r²SCAN predicts that Mo replacing Si at the (131) twin boundary of C54-type TiSi2 (1.37 solute atoms nm⁻², cell setting with a shortest and c longest) (remark: not checked against measurements) has a most-stable-site segregation energy, bulk TiSi2 same-site reference, negative when bound of -1.08 eV.